{"formula": "CuGa2O4", "sg": "I41/amd", "xc": "r2SCAN+U", "B0 [GPa]": 188}